DFT results

a learned potential, harmonic, on a structure that the potential relaxed and DFT didn't predicts that IrAl2 in Fm-3m has a lowest optical phonon at Γ (negative if imaginary) by a learned potential of 246 cm⁻¹, a highest phonon at Γ without the LO shift by a learned potential of 330 cm⁻¹, a lowest phonon among the waves that double the cell (negative if imaginary) by a learned potential of 61 cm⁻¹, a most imaginary phonon (negative, or 0 if there is none) by a learned potential of 0 cm⁻¹, a top of the phonon spectrum by a learned potential of 359 cm⁻¹ and a mean phonon frequency by a learned potential of 217 cm⁻¹.

r2SCAN predicts that Rb2Au2Cd in Immm has a resistivity at 300 K of a square wire 8 nm wide in r2SCAN of 21.0 μΩ cm.

r2SCAN+rVV10 predicts that K2AgCoF6 in R-3 has a density of 4.22 g/cm³, an energy above competing phases of -9 meV/atom and a cohesive energy of 3.96 eV/atom.

r2SCAN+rVV10 predicts that AlB2P3O12 in Cc has an energy of formation of -2.59 eV per atom.